First-principles data

formula	space group	case	method	DOS near E_F (about ±0.2 eV) [states/eV per atom]
Bi₂S₃Sc₂	R-3m	cell parameters taken from Sc₂Bi₂Se₃	PBE+D3(BJ)	0.825